r2SCAN molecular dynamics gives the recoil ejection of SiCl from the surface of Si(110), with one H on each top Si atom, then modified (added HCl: 0.8 per nm²) (kick along the outward normal to the group SiCl as a whole, which has 3 Si-Si bonds to the surface and whose Si lies 2.59 Å below the highest atom, 1.25 nm² cell at 0 K, one trajectory after a recoil of 10.49 eV) an out-of-plane translational kinetic energy of the SiCl group at time 9.31 fs of 9.59 eV, an out-of-plane translational kinetic energy of the SiCl group at time 19.17 fs of 7.77 eV, an out-of-plane translational kinetic energy of the SiCl group at time 31.51 fs of 5.52 eV, an out-of-plane translational kinetic energy of the SiCl group at time 43.43 fs of 3.76 eV, an out-of-plane translational kinetic energy of the SiCl group at time 61 fs of 2.19 eV and an out-of-plane translational kinetic energy of the SiCl group at time 83 fs of 1.08 eV. HISS gives an arsenic-on-oxygen substitution in α-Al₂O₃ (R3̄c, #167) (net spin 1 μB at charge +4 and 0 μB at charge +3) (remark: it has rearranged away from the named sites; an unsure charge correction; such values missed their lab check) a 0 K emission peak width (FWHM) for capture of a CBM electron by the +4 charge state of 0.68 eV and a FWHM at 0 K of the luminescence from hole capture by a centre of charge +3 of 0.73 eV.